| crystal | space group | theory | remark | ΔH_mix relative to Cs₂Li₂TiTe₄ (C222) and Cs₂Ag₂TiTe₄ (C222) [meV atom⁻¹] |
|---|---|---|---|---|
| monoclinic Cs₄LiAg₃Ti₂Te₈ | C2, #5 | r2SCAN | doubtful: it includes the strain energy of another functional's geometry | 0.414 |